Simulation summary

| crystal | space group | system | theory | surface energy σ [J/m²] |
|---|---|---|---|---|
| Rb$_2$ZrCl$_2$I$_4$ | C2/m | (001) surface plane, 19.2 Å film | PBEsol | 0.1 |
| TiPd$_3$ | I4/mmm | (100) surface plane, 7.7 Å film | MACE-MPA-0 (machine-learned potential) | 1.7 |